Simulation summary

BiSb₃Te₆ [Cm]
functional: vdW-DF2
excess enthalpy over a mechanical mixture of P-3m1 Sb₂Te₃ and P-3m1 Bi₂Te₃: 0.2 meV atom⁻¹

B₂La₂NiPdRh₄ [I4/mmm], uniaxial ε_[001] = +3%, ε⊥ = 0
functional: HSE06
density of states within about 0.2 eV of the Fermi energy: 0.138 states/eV per atom
strain energy per atom: 10.78 meV atom⁻¹
longitudinal stress in uniaxial tension (+) or compression (−): 7.367 GPa